Crystal, Space group, Case, Method, Result
Ta₆W₅Ru, "Immm, orthorhombic", -, r2SCAN, volume per atom 16.6 A^3/atom
KZn2(BO3)Br2, R32, -, r2SCAN, average Bader volume of K 22.7 Å³; average Bader volume of Zn 11.7 Å³; average Bader volume of B 1.7 Å³; average Bader volume of O 16.8 Å³; average Bader volume of Br 45.8 Å³
CaRhAl4Si2, P4/mmm, -, r2SCAN, mean Bader effective charge QB of Ca 1.39 e; mean Bader effective charge QB of Rh -4.35 e; mean Bader effective charge QB of Al 1.77 e; mean Bader effective charge QB of Si -2.05 e
BaAmCl₆, "R-3, rhombohedral", -, r2SCAN+rVV10 shifted to the HSE06 gap, long-wavelength refractive index 1.88; high-frequency relative permittivity 3.52; n(589 nm) 2.06; birefringence in the long-wavelength limit 0.029; double refraction for 589 nm light 0.062; photon energy hν at the 1 per micron onset of direct absorption 2.18 eV
Sr2CuAg4Al5, Amm2, -, r2SCAN, main component Vzz of the EFG tensor at Cu -0.69 ×10²¹ V/m²; η of the EFG at Cu 0.57; absolute value of the nuclear quadrupole coupling constant of copper 3.68 MHz; max. NQR freq. (Cu) 1.94 MHz
Na3CmO4, Fmmm, -, HSE06, calculated VBM–CBM gap 0.19 eV
Tb₂Ru₃Ge₅, "Ibam, orthorhombic", -, r2SCAN, unscreened Drude plasma energy 1.56 eV; minimum unscreened plasma energy over polarizations 0.87 eV; first (lowest) plasmon energy 18.42 eV; solar absorptance of an opaque sample 52 %; T_vis of a 10 nm film 26 %; spectral extent of optical hyperbolicity 0.00 eV
NaGaTe2, I4/mcm, -, r2SCAN+rVV10, shear elastic modulus 10.4 GPa; Young's modulus of elasticity 27.6 GPa; Poisson's ratio (μ) 0.33; ρ 5.10 g/cc; inverse volume compressibility 26.3 GPa; A^U 7.9
Np₂Tc₃Si₄, "P2₁/c, monoclinic", -, r2SCAN, minimum Tc–Si interatomic distance 2.42 Å; minimum Np–Si interatomic distance 2.93 Å
RhGaAl, "I4mm, tetragonal", -, r2SCAN, ε1 at 633 nm 14; ε2 at 633 nm 11
CaIn3Bi2, C2/c, -, r2SCAN+rVV10, absolute value of the nuclear quadrupole coupling constant of bismuth 334 MHz; max. NQR freq. (Bi) 55.4 MHz
NaEuHgSb, "F-43m, cubic", 151Eu Mössbauer effect, r2SCAN+rVV10, Eu isomer shift relative to EuF₃ -9.8 mm/s; electric quadrupole interaction parameter eQV_zz for europium 0.00 mm/s
Ag₃Ga₁₁, "Cm, monoclinic", -, r2SCAN, DOS at the Fermi level 0.23 per eV per atom
Pd₃Ge, "Pm-3m, cubic", -, r2SCAN, mean Bader effective charge QB of Pd -0.17 e; mean Bader effective charge QB of Ge 0.50 e
La2Ag2Si3, Cmcm, -, r2SCAN, product of resistivity and electron mean free path along the least favourable axis 110 ×10⁻¹⁶ Ω m²
Sr₂MoO₅, "P1, triclinic", -, r2SCAN, electron mass parallel to the a-axis 1.8 mₑ; conduction-band effective mass at 10° to the b direction 16 mₑ; me* at 10° from the ab-plane normal 40 mₑ